Calculations on Ni_Co in orthorhombic Mn2CoB2 in Cmmm (substituted fraction x = 1/6) with SevenNet-0 (machine-learned potential) yield a substitution energy of 0.10 eV.
With DFT-LDA, we obtain for a (11-20) thin film of MgCd2HgTe4 (thickness ~9 Å, S replacing the outermost Te atoms) an E_vac − E_VBM of 5.77 eV.
With r2SCAN meta-GGA, we obtain for Bi_Se (next to 6 Sn) in trigonal Sn2GeSeTe2 in P3m1 (substituted fraction x = 1/6) a lattice parameter a of 4.294 angstrom, a cell parameter along the c axis of 22.49 angstrom, an average nearest-neighbor distance at the 6-coordinate dopant site of 3.145 angstrom and a volumetric strain based on volume per atom of 0.830 %.
With HSE06 hybrid DFT, we obtain for Mn_Zn in monoclinic Ba2ZnO3 in C2/c (substituted fraction x = 1/4) a calculated widest gap in the density of states around EF of 3.225 eV, a calculated E_LUMO − E_HOMO of 3.225 eV and a M_tot per cell of 5 μB.
Calculations on V_Se^0 (next to 2 Cr and 1 Nb) in a sheet of NbCr2Se6 (calculated in a cell of 27 atoms) with DFT-LDA yield an electronic density of states near the Fermi level (within about 0.4 eV) of 0.617 states/eV per atom, a degree of spin polarisation around EF of 22.12 % and a largest on-site spin moment of 2.492 μB.
Calculations on v_V^0 (site 1 of 4) in cubic V15Pt in Pm-3m (32-atom supercell, V-rich conditions) with HSE06 hybrid DFT (remark: doubtful: it includes the strain energy of another functional's geometry) yield an E_form of 2.50 eV.
Calculations on Y_Sc in monoclinic ScInGe2O7 in C2 (substituted fraction x = 1/4) with SevenNet-l3i5 (machine-learned potential) yield a substitution energy of -0.37 eV.
Calculations on trigonal Rb2KTaNb2O9 in P3m1 with MACE-MPA-0 (machine-learned potential) yield an elastic constant C11 of 183.8 GPa, an elastic constant C12 of 62.70 GPa, an elastic constant C13 of 34.95 GPa, an elastic constant C33 of 199.2 GPa, an elastic constant C44 of 24.17 GPa and a maximum zone-centre vibrational frequency of the computational cell of 843.5 1/cm.
With HSE06 hybrid DFT, we obtain for Ar_i^0 in rhombohedral Sc3S2 in R-3m (calculated in a cell of 35 atoms) an electronic density of states near the Fermi level (within about 0.4 eV) of 0.442 states/eV per atom.
Calculations on V_Pt^0 (site 2 of 4) in tetragonal Ti2Pt9Zn in P4/mmm (calculated in a cell of 24 atoms) with AM05 yield an electronic density of states near the Fermi level (within about 0.4 eV) of 0.526 states/eV per atom.
With DFT-LDA, we obtain for the (100) surface of BaSr2Pd2 in Cmc21 (8.9 Å film) a work function of 1.79 eV.
With r2SCAN meta-GGA, we obtain for the (110) surface of Tl2Pd3Se4 in Fmmm (10.8 Å film) an electron affinity of 4.71 eV.
With HSE06 hybrid DFT, we obtain for orthorhombic Ti2In(010) in Cmcm (14.4 Å thick) a work function of 4.25 eV.
Calculations on Re_Mo (next to 2 Mo and 6 Ta) in trigonal TaMo2 in P-3m1 (substituted fraction x = 1/24) with r2SCAN meta-GGA yield a lattice parameter a of 4.511 angstrom, a cell parameter along the c axis of 5.541 angstrom, an average nearest-neighbor distance at the 8-coordinate dopant site of 2.756 angstrom and a volumetric strain based on volume per atom of -0.180 %.
With HSE06 hybrid DFT, we obtain for Ti_Nb^0 in triclinic Ti2Nb2C3 in P-1 (calculated in a cell of 28 atoms) an electronic density of states near the Fermi level (within about 0.4 eV) of 0.305 states/eV per atom.
With N12, we obtain for the (100) surface of K2SnBr4 in C2/m (18.6 Å film) an electron affinity of 2.41 eV.
With BEEF-vdW, we obtain for rhombohedral InGaP2 in R-3m a calculated E_LUMO − E_HOMO of 0.000 eV.
Calculations on Hf6NiSi2 in P-62m with DFT (PBEsol) yield an electronic density of states near the Fermi level (within about 0.4 eV) of 0.856 states/eV per atom.
With TM, we obtain for orthorhombic TiPdAu2 in Pmmn (remark: doubtful: it includes the strain energy of another functional's geometry) a ΔEf of -0.45 eV atom⁻¹.
With PET-OMat-S (machine-learned potential), we obtain for monoclinic Cd4Mg3ZnS2Te6 in Cm a shear sound speed (polycrystalline) of 1.775 km s⁻¹ and a Debye temperature from elastic constants of 187.0 K.
With PET-MAD-S 1.6 (machine-learned potential), we obtain for a neutral Sb vacancy in Au2InSn2Sb in R3m (24-atom cell, from the pure elements) (remark: doubtful: it relaxed to a cell whose proportions differ from the given one's by over 8%) an E_form of 0.13 eV.
Calculations on tetragonal V2NbTa2C5(110) in I4/mmm (8.7 Å thick) with HSE06 hybrid DFT yield an electronic density of states near the Fermi level (within about 0.2 eV) of 0.385 states/eV per atom.
Calculations on rhombohedral Ga4BAs4Sb(11-20) in R3m (7.9 Å thick) with HSE06 hybrid DFT yield a calculated VBM–CBM gap of 1.38 eV.
Calculations on La6Pd12PtZn4 in Amm2 (close pair) with r2SCAN+rVV10 (remark: doubtful: it includes the strain energy of another functional's geometry) yield a defect pairing energy (negative when pairing is favourable) of 0.599 eV.